With HSE06, we obtain for B on C's site next to interstitial O in 4H-SiC (P63mc) (4H polytype, charge +2, spin 1/2, on the quasi-cubic site of C, about Cs symmetry, nucleus: C with 4 Si at 1.84 to 1.90 Å, 2.81 Å from the atom with the most spin, mean of 2 alike) an isotropic ¹³C hyperfine coupling a of 9.89 MHz, an axial ¹³C hyperfine coupling b (A∥ = a + 2b) of 5.23 MHz, a net spin on the atom (in its Voronoi cell) of 0.046 electrons, a net s spin on the atom (in its PAW sphere) of 0.002 electrons and a net p spin on the atom (in its PAW sphere) of 0.027 electrons.